Q: What does GW (G0W0@PBE) give for rhombohedral Ca2BiSbO6 in R-3, No. 148?
A: The computed E_gap is 3.88 eV.

Task: estimate the SevenNet-0 (machine-learned potential) result for anti-ThCr2Si2-type Er2BiO2.
Answer: volume per atom 20.0 A^3/atom

Q: What does r2SCAN+rVV10 give for MoNAs in Cmc21?
A: The formation energy per atom is -0.14 eV per atom.

Q: What does BEEF-vdW give for tetragonal ordered Hf0.75Ti0.25C in I4/mmm, No. 139?
A: The volume per atom is 12.0 A^3/atom.

Q: What does DFT (LDA) give for tetragonal AuZn2AlTe4 in I-42m, No. 121 (remark: doubtful)?
A: The relative permittivity εr (electronic contribution, averaged over directions) is 11.71 and the direction-averaged n(0) is 3.423.

Q: What does DFT-HSE06 give for orthorhombic Pb2HfOS3 in Immm, No. 71 (with the lattice vectors of Ba2HfOS3)?
A: The computed E_gap is 1.58 eV.

Task: estimate the DFT-HSE06 result for rhombohedral CsIrTe2 in R-3m, No. 166 (uniaxially strained by +0.75% along [0001]).
Answer: computed Eg^dir 1.623 eV

Q: What does LAK give for monoclinic ordered CdSnP0.5Sb1.5 in C2, No. 5 (remark: doubtful: the gap is so narrow that the bands may be inverted)?
A: The mh* (harmonic average over directions) is 0.053 m0.

Task: estimate the MACE-MPA-0 (machine-learned potential) result for monoclinic Zr6InGa2N3 in C2/m, No. 12 (with the lattice vectors of Zr6AlGa2N3) (remark: without LO-TO splitting).
Answer: highest Γ-point phonon frequency 426 cm-1

Q: What does DFT-HSE06 give for cubic MgY3O in Pm-3m, No. 221 (with the lattice vectors of MgSc3O)?
A: The density of states N(E) averaged over approximately EF ± 0.2 eV is 0.448 states/eV per atom.

Q: What does DFT-PBEsol give for trigonal CaMg2Se3 in P-3m1, No. 164?
A: The formation energy per atom is -1.51 eV per atom.

Task: estimate the DFT-PBEsol result for cubic Zn3Ge in Pm-3m, No. 221.
Answer: lowest zone-center optical phonon frequency (negative if imaginary) 76.04 cm-1